Relaxed structures from a DFT study of MoCl5 adsorbed on 4H-SiC(0001), with one H on each top Si atom

They can include metastable forms and reference structures, such as a clean host or a free molecule. Learned potentials proposed many of the starting structures, and made any amorphous part.

A slab (C48Cl5H24MoSi48, net moment 1 μB), relaxed in r2SCAN+rVV10 with the first 36 atoms held:
126
Lattice="10.6518 0 0 -5.3259 9.2248 0 0 0 32" pbc="T T F"
H 0 0 5
H 5.326 0 5
H 2.663 1.537 5
H 7.989 1.537 5
H 0 3.075 5
H 5.326 3.075 5
H -2.663 4.612 5
H 2.663 4.612 5
H 0 6.15 5
H 5.326 6.15 5
H -2.663 7.687 5
H 2.663 7.687 5
C 0 0 6.098
C 5.326 0 6.098
C 2.663 1.537 6.098
C 7.989 1.537 6.098
C 0 3.075 6.098
C 5.326 3.075 6.098
C -2.663 4.612 6.098
C 2.663 4.612 6.098
C 0 6.15 6.098
C 5.326 6.15 6.098
C -2.663 7.687 6.098
C 2.663 7.687 6.098
Si 3.551 0 6.729
Si 8.877 0 6.729
Si 0.888 1.537 6.729
Si 6.213 1.537 6.729
Si -1.775 3.075 6.729
Si 3.551 3.075 6.729
Si 0.888 4.612 6.729
Si 6.213 4.612 6.729
Si -1.775 6.15 6.729
Si 3.551 6.15 6.729
Si -4.438 7.687 6.729
Si 0.888 7.687 6.729
C 3.551 0 8.617
C 8.877 0 8.617
C 0.888 1.537 8.617
C 6.214 1.537 8.617
C -1.775 3.075 8.617
C 3.551 3.075 8.617
C 0.888 4.612 8.617
C 6.214 4.612 8.617
C -1.775 6.15 8.617
C 3.551 6.15 8.617
C -4.438 7.687 8.617
C 0.888 7.687 8.617
Si 0 0 9.246
Si 5.326 0 9.246
Si 2.663 1.537 9.246
Si 7.989 1.537 9.246
Si 0 3.075 9.246
Si 5.326 3.075 9.246
Si -2.663 4.612 9.246
Si 2.663 4.612 9.246
Si 0 6.15 9.246
Si 5.326 6.15 9.246
Si -2.663 7.687 9.246
Si 2.663 7.687 9.246
C 0 0 11.129
C 5.326 0 11.13
C 2.663 1.537 11.129
C 7.989 1.537 11.129
C 0 3.075 11.13
C 5.326 3.075 11.129
C -2.663 4.612 11.129
C 2.663 4.612 11.129
C 0 6.15 11.13
C 5.326 6.15 11.13
C -2.663 7.687 11.13
C 2.663 7.687 11.129
Si 1.775 0 11.764
Si 7.102 0 11.763
Si -0.887 1.537 11.764
Si 4.438 1.538 11.764
Si 1.776 3.075 11.764
Si 7.101 3.074 11.764
Si -0.887 4.612 11.764
Si 4.438 4.612 11.764
Si -3.551 6.149 11.764
Si 1.776 6.149 11.764
Si -0.887 7.687 11.764
Si 4.438 7.688 11.764
C 1.776 0 13.657
C 7.102 0 13.655
C -0.887 1.537 13.656
C 4.438 1.538 13.656
C 1.776 3.074 13.657
C 7.101 3.074 13.655
C -0.887 4.612 13.656
C 4.438 4.612 13.655
C -3.551 6.15 13.657
C 1.776 6.149 13.655
C -0.887 7.687 13.657
C 4.438 7.688 13.656
Si 0 0 14.274
Si 5.327 0.001 14.269
Si 2.663 1.537 14.274
Si 7.989 1.538 14.274
Si 0.001 3.074 14.274
Si 5.327 3.075 14.273
Si -2.662 4.611 14.273
Si 2.663 4.612 14.274
Si 0.001 6.149 14.273
Si 5.324 6.149 14.27
Si -2.663 7.687 14.272
Si 2.662 7.687 14.273
H 5.33 0.008 15.759
H 2.665 1.535 15.765
H 7.988 1.538 15.764
H 0.002 3.071 15.764
H 5.328 3.077 15.764
H 2.663 4.613 15.764
H 7.989 4.608 15.762
H 0.004 6.148 15.763
H 5.316 6.15 15.759
H -2.664 7.689 15.763
H 2.66 7.687 15.764
H -5.325 9.222 15.765
Cl -0.9 4.638 18.268
Cl 6.822 5.915 18.277
Cl -0.57 7.814 18.272
Mo -1.93 6.404 19.345
Cl -2.973 8.202 20.346
Cl -1.427 5.533 21.33

A slab (C48Cl5H24MoSi48, net moment 1 μB), relaxed in r2SCAN+rVV10 with the first 36 atoms held:
126
Lattice="10.6518 0 0 -5.3259 9.2248 0 0 0 32" pbc="T T F"
H 0 0 5
H 5.326 0 5
H 2.663 1.537 5
H 7.989 1.537 5
H 0 3.075 5
H 5.326 3.075 5
H -2.663 4.612 5
H 2.663 4.612 5
H 0 6.15 5
H 5.326 6.15 5
H -2.663 7.687 5
H 2.663 7.687 5
C 0 0 6.098
C 5.326 0 6.098
C 2.663 1.537 6.098
C 7.989 1.537 6.098
C 0 3.075 6.098
C 5.326 3.075 6.098
C -2.663 4.612 6.098
C 2.663 4.612 6.098
C 0 6.15 6.098
C 5.326 6.15 6.098
C -2.663 7.687 6.098
C 2.663 7.687 6.098
Si 3.551 0 6.729
Si 8.877 0 6.729
Si 0.888 1.537 6.729
Si 6.213 1.537 6.729
Si -1.775 3.075 6.729
Si 3.551 3.075 6.729
Si 0.888 4.612 6.729
Si 6.213 4.612 6.729
Si -1.775 6.15 6.729
Si 3.551 6.15 6.729
Si -4.438 7.687 6.729
Si 0.888 7.687 6.729
C 3.551 0 8.617
C 8.877 0 8.617
C 0.888 1.537 8.617
C 6.214 1.537 8.617
C -1.775 3.075 8.617
C 3.551 3.075 8.617
C 0.888 4.612 8.617
C 6.214 4.612 8.617
C -1.775 6.15 8.617
C 3.551 6.15 8.617
C -4.438 7.687 8.617
C 0.888 7.687 8.617
Si 0 0 9.246
Si 5.326 0 9.246
Si 2.663 1.538 9.246
Si 7.989 1.537 9.246
Si 0 3.075 9.246
Si 5.326 3.075 9.246
Si -2.663 4.612 9.246
Si 2.663 4.612 9.246
Si 0 6.15 9.246
Si 5.326 6.15 9.246
Si -2.663 7.687 9.246
Si 2.663 7.687 9.246
C 0 0 11.129
C 5.326 0 11.129
C 2.663 1.538 11.129
C 7.989 1.537 11.129
C 0 3.075 11.129
C 5.326 3.075 11.129
C -2.663 4.612 11.129
C 2.663 4.612 11.13
C 0 6.15 11.129
C 5.326 6.15 11.129
C -2.663 7.687 11.129
C 2.663 7.687 11.13
Si 1.776 0 11.763
Si 7.101 0 11.765
Si -0.888 1.538 11.763
Si 4.438 1.537 11.764
Si 1.775 3.075 11.765
Si 7.101 3.075 11.763
Si -0.887 4.612 11.764
Si 4.438 4.612 11.764
Si -3.55 6.15 11.764
Si 1.776 6.15 11.764
Si -0.887 7.687 11.764
Si 4.438 7.687 11.764
C 1.775 0 13.655
C 7.101 0 13.658
C -0.888 1.539 13.655
C 4.438 1.536 13.655
C 1.775 3.075 13.657
C 7.101 3.075 13.655
C -0.887 4.613 13.655
C 4.439 4.612 13.656
C -3.55 6.15 13.656
C 1.776 6.15 13.656
C -0.887 7.687 13.655
C 4.439 7.688 13.656
Si -0.001 0.002 14.268
Si 5.326 -0.001 14.274
Si 2.663 1.537 14.273
Si 7.989 1.538 14.273
Si 0 3.076 14.274
Si 5.326 3.074 14.269
Si -2.662 4.612 14.273
Si 2.663 4.613 14.274
Si 0.001 6.15 14.274
Si 5.327 6.15 14.271
Si -2.662 7.688 14.272
Si 2.663 7.687 14.274
H -0.005 0.008 15.758
H 5.324 0 15.765
H 2.663 1.534 15.764
H 7.989 1.541 15.764
H -0.002 3.075 15.765
H 5.322 3.068 15.759
H -2.661 4.61 15.762
H 2.666 4.613 15.765
H 0.005 6.15 15.763
H 5.325 6.15 15.762
H -2.661 7.69 15.762
H 2.666 7.686 15.765
Cl 6.27 4.287 18.287
Cl -1.803 6.171 18.259
Cl -4.378 8.063 18.276
Mo 6.81 6.178 19.347
Cl 4.737 6.181 20.359
Cl -2.824 6.177 21.326

A slab (C48Cl5H24MoSi48, net moment 1 μB), relaxed in r2SCAN+rVV10 with the first 36 atoms held:
126
Lattice="10.6518 0 0 -5.3259 9.2248 0 0 0 32" pbc="T T F"
H 0 0 5
H 5.326 0 5
H 2.663 1.537 5
H 7.989 1.537 5
H 0 3.075 5
H 5.326 3.075 5
H -2.663 4.612 5
H 2.663 4.612 5
H 0 6.15 5
H 5.326 6.15 5
H -2.663 7.687 5
H 2.663 7.687 5
C 0 0 6.098
C 5.326 0 6.098
C 2.663 1.537 6.098
C 7.989 1.537 6.098
C 0 3.075 6.098
C 5.326 3.075 6.098
C -2.663 4.612 6.098
C 2.663 4.612 6.098
C 0 6.15 6.098
C 5.326 6.15 6.098
C -2.663 7.687 6.098
C 2.663 7.687 6.098
Si 3.551 0 6.729
Si 8.877 0 6.729
Si 0.888 1.537 6.729
Si 6.213 1.537 6.729
Si -1.775 3.075 6.729
Si 3.551 3.075 6.729
Si 0.888 4.612 6.729
Si 6.213 4.612 6.729
Si -1.775 6.15 6.729
Si 3.551 6.15 6.729
Si -4.438 7.687 6.729
Si 0.888 7.687 6.729
C 3.551 -0.001 8.617
C 8.877 0 8.617
C 0.888 1.537 8.617
C 6.214 1.537 8.617
C -1.775 3.075 8.617
C 3.551 3.075 8.617
C 0.888 4.612 8.617
C 6.214 4.612 8.617
C -1.775 6.15 8.617
C 3.551 6.149 8.617
C -4.438 7.687 8.617
C 0.888 7.687 8.617
Si 0 -0.001 9.246
Si 5.326 -0.001 9.246
Si 2.663 1.537 9.245
Si 7.989 1.537 9.246
Si 0 3.075 9.246
Si 5.326 3.075 9.246
Si -2.663 4.612 9.246
Si 2.663 4.612 9.246
Si 0 6.149 9.246
Si 5.326 6.15 9.246
Si -2.663 7.687 9.246
Si 2.663 7.687 9.246
C 0 -0.001 11.13
C 2.663 1.537 11.129
C 7.989 1.537 11.13
C 0 3.074 11.13
C 5.326 3.075 11.129
C -2.663 4.612 11.129
C 2.663 4.612 11.129
C 0 6.149 11.129
C 5.326 6.15 11.13
C -2.663 7.686 11.13
C 2.663 7.687 11.13
C 0.001 9.224 11.129
Si 1.776 -0.001 11.764
Si 7.101 -0.001 11.765
Si -0.888 1.537 11.765
Si 4.439 1.537 11.761
Si 1.775 3.074 11.763
Si 7.102 3.074 11.763
Si -0.888 4.612 11.765
Si 4.438 4.612 11.763
Si -3.551 6.149 11.764
Si 1.775 6.15 11.764
Si -0.888 7.686 11.764
Si 4.439 7.687 11.766
C 1.776 -0.001 13.657
C 7.101 -0.001 13.657
C -0.888 1.536 13.658
C 4.44 1.537 13.652
C 1.775 3.074 13.655
C 7.102 3.074 13.655
C -0.888 4.612 13.658
C 4.437 4.612 13.655
C 1.775 6.15 13.656
C 7.101 6.148 13.656
C -0.888 7.686 13.655
C 4.439 7.687 13.659
Si 0.001 0 14.276
Si 5.325 -0.001 14.272
Si 2.666 1.538 14.266
Si 7.988 1.537 14.274
Si 0 3.074 14.274
Si 5.326 3.074 14.269
Si 2.662 4.612 14.272
Si 7.988 4.611 14.274
Si 0 6.15 14.275
Si 5.326 6.148 14.274
Si -2.663 7.685 14.273
Si 2.663 7.686 14.275
H 0.006 0.003 15.767
H 5.321 0 15.762
H 2.674 1.543 15.757
H 7.988 1.539 15.765
H 0.002 3.074 15.765
H 5.326 3.073 15.758
H 2.655 4.61 15.762
H 7.985 4.609 15.765
H 5.325 6.145 15.765
H 0.001 6.15 15.765
H -2.665 7.682 15.761
H 2.662 7.685 15.766
Cl -1.918 9.068 18.335
Cl 5.935 1.618 18.368
Cl 4.12 4.117 18.382
Cl 1.592 2.338 18.542
Mo 3.787 1.969 19.056
Cl 3.875 1.935 21.242

A slab (C48Cl5H24MoSi48, net moment 1 μB), relaxed in r2SCAN+rVV10 with the first 36 atoms held:
126
Lattice="10.6518 0 0 -5.3259 9.2248 0 0 0 32" pbc="T T F"
H 0 0 5
H 5.326 0 5
H 2.663 1.537 5
H 7.989 1.537 5
H 0 3.075 5
H 5.326 3.075 5
H -2.663 4.612 5
H 2.663 4.612 5
H 0 6.15 5
H 5.326 6.15 5
H -2.663 7.687 5
H 2.663 7.687 5
C 0 0 6.098
C 5.326 0 6.098
C 2.663 1.537 6.098
C 7.989 1.537 6.098
C 0 3.075 6.098
C 5.326 3.075 6.098
C -2.663 4.612 6.098
C 2.663 4.612 6.098
C 0 6.15 6.098
C 5.326 6.15 6.098
C -2.663 7.687 6.098
C 2.663 7.687 6.098
Si 3.551 0 6.729
Si 8.877 0 6.729
Si 0.888 1.537 6.729
Si 6.213 1.537 6.729
Si -1.775 3.075 6.729
Si 3.551 3.075 6.729
Si 0.888 4.612 6.729
Si 6.213 4.612 6.729
Si -1.775 6.15 6.729
Si 3.551 6.15 6.729
Si -4.438 7.687 6.729
Si 0.888 7.687 6.729
C 3.551 0 8.617
C 8.877 0 8.617
C 0.888 1.537 8.617
C 6.214 1.537 8.617
C -1.775 3.075 8.617
C 3.551 3.075 8.617
C 0.888 4.612 8.617
C 6.214 4.612 8.617
C -1.775 6.15 8.617
C 3.551 6.15 8.617
C -4.438 7.687 8.617
C 0.888 7.687 8.617
Si 0 0 9.246
Si 5.326 0 9.246
Si 2.663 1.537 9.246
Si 7.989 1.537 9.245
Si 0 3.075 9.246
Si 5.326 3.075 9.246
Si -2.663 4.612 9.246
Si 2.663 4.612 9.246
Si 0 6.15 9.246
Si 5.326 6.15 9.246
Si -2.663 7.687 9.246
Si 2.663 7.687 9.246
C 0 0 11.129
C 5.326 0 11.13
C 2.663 1.537 11.13
C 7.989 1.537 11.129
C 0 3.075 11.129
C 5.326 3.075 11.129
C -2.663 4.612 11.129
C 2.663 4.612 11.129
C 0 6.149 11.13
C 5.326 6.15 11.129
C -2.663 7.687 11.129
C 2.663 7.687 11.129
Si 1.775 0 11.764
Si 7.102 0 11.764
Si -0.888 1.538 11.763
Si 4.439 1.537 11.764
Si 1.775 3.075 11.764
Si 7.102 3.075 11.763
Si -0.887 4.612 11.764
Si 4.438 4.613 11.763
Si -3.551 6.149 11.763
Si 1.776 6.149 11.764
Si -0.887 7.687 11.764
Si 4.438 7.687 11.763
C 1.775 0 13.657
C 7.102 0 13.655
C -0.888 1.538 13.655
C 4.439 1.538 13.657
C 1.775 3.075 13.656
C 7.102 3.075 13.655
C -0.888 4.612 13.656
C 4.438 4.613 13.655
C -3.551 6.149 13.655
C 1.776 6.149 13.656
C -0.887 7.687 13.656
C 4.438 7.686 13.655
Si 10.65 0 14.269
Si 2.663 1.537 14.272
Si 7.988 1.537 14.273
Si 0 3.075 14.274
Si 5.327 3.076 14.269
Si -2.663 4.612 14.274
Si 2.663 4.612 14.274
Si 0 6.149 14.274
Si 5.327 6.15 14.273
Si -2.663 7.686 14.273
Si 2.663 7.687 14.274
Si 0.001 9.224 14.273
H 10.642 0.001 15.759
H 2.661 1.538 15.763
H 7.986 1.537 15.764
H 0.001 3.072 15.765
H 5.33 3.084 15.759
H -2.664 4.613 15.764
H 2.665 4.61 15.765
H 0.002 6.145 15.763
H 5.327 6.152 15.764
H -2.663 7.682 15.762
H 2.663 7.688 15.764
H 0.004 9.223 15.763
Cl 4.72 1.673 18.273
Cl -0.907 7.719 18.262
Cl -3.848 8.963 18.27
Mo 3.371 0.249 19.34
Cl 2.303 2.034 20.339
Cl -1.441 8.61 21.325
